Calculated properties

[ωB97M-V/SMD//B3LYP-D4] second intermediate in the aqueous cleavage of the Ge-Ge bond of GeH(GeH3)(OH)-GeH3 (a cluster model of germanium) by OH⁻ with N(CH3)4⁺, 3 further explicit waters, etchant at 1 mol/L, its parts already together, associative path; at this point: with the bond broken and a new group on the center: intrinsic atomic orbital charge on the central Ge = 1.02 e, intrinsic atomic orbital charge on the leaving Ge = -0.41 e
[ωB97M-V/SMD//B3LYP-D4] the second transition state in the aqueous oxidation of the Ge-Ge bond of Ge(OH)3-GeH3 (a cluster model of germanium) by H2O2 with HCl, 3 further explicit waters, etchant at 1 mol/L, its parts already together, multistep oxidation; at this point: 2 Ge-O bonds form, Ge-Cl breaks and O-O breaks: intrinsic atomic orbital charge on the central Ge = 0.95 e, intrinsic atomic orbital charge on the leaving Ge = 0.66 e, Ge-O Wiberg bond order (forming bond) = 0.34
[ωB97M-V/SMD//B3LYP-D4] third TS in the Ge-Si bond-breaking reaction between HF2⁻(aq) and the SiGe model cluster Ge(SiH3)(OH)2-SiH3, 6 further explicit waters, etchant at 1 mol/L, associative path; at this point: 2 H transfers: intrinsic atomic orbital charge on the central Ge = 1.35 e, intrinsic atomic orbital charge on the leaving Si = -0.26 e
[ωB97M-V/SMD//B3LYP-D4] the third intermediate in the aqueous oxidation of the Ge-Si bond of Ge(OH)3-SiH3 (a cluster model of SiGe) by H2O2 with HCl, 3 further explicit waters, etchant at 1 mol/L, its parts already together, multistep oxidation; at this point: with the bond broken and nothing in its place: intrinsic atomic orbital charge on the central Ge = 0.92 e, intrinsic atomic orbital charge on the leaving Si = 1.02 e
[ωB97M-V/SMD//B3LYP-D4] intermediate in the aqueous cleavage of the Ge-Ge bond of Ge(OGeH3)(GeH3)2-GeH3 (a cluster model of germanium under its native oxide) by F⁻, 3 further explicit waters, etchant at 1 mol/L, direct path with no adduct; at this point: with the bond broken and a new group on the center: intrinsic atomic orbital charge on the central Ge = 0.94 e, intrinsic atomic orbital charge on the leaving Ge = -0.41 e, Ge-F Wiberg bond order (new bond) = 0.57
[ωB97M-V/SMD//B3LYP-D4] second intermediate in the aqueous cleavage of the Ge-Ge bond of Ge(OH)3-GeH3 (a cluster model of germanium) by NH2O⁻, 3 further explicit waters, etchant at 1 mol/L, associative path; at this point: with the bond broken and a new group on the center: intrinsic atomic orbital charge on the central Ge = 1.76 e, intrinsic atomic orbital charge on the leaving Ge = -0.38 e